DFT results

Q: What does PET-OMat-S (machine-learned potential) give for orthorhombic MoNb [Cmmm, #65] (under biaxial strain of -1.5% in the (100) plane)?
A: The energy relative to the unstrained cell is 8.526 meV/atom and the mean in-plane stress, positive in tension is -5.490 GPa.

Q: What does SevenNet-l3i5 (machine-learned potential) give for tetragonal Ge₂LaPd₂ [I4/mmm, #139] (uniaxial strain ε = -4.5% along [001])?
A: The energy relative to the unstrained cell is 6.694 meV/atom and the uniaxial stress, positive in tension is -2.366 GPa.